Calculated properties

- wurtzite GaN, Zn$_\text{Ga}$-As$_\text{N}$ associate, charge 0, spin 1/2, about Cs symmetry, nucleus: Ga with 4 N at 1.93 to 1.97 Å, 3.24 Å from the atom with the most spin: hybrid DFT (HSE06) quadrupole coupling eQVzz/h of ⁶⁹Ga -8.41 MHz, field-gradient asymmetry η 0.53, net spin on the atom (in its Voronoi cell) -0.001 electrons, net s spin on the atom (in its PAW sphere) -0.001 electrons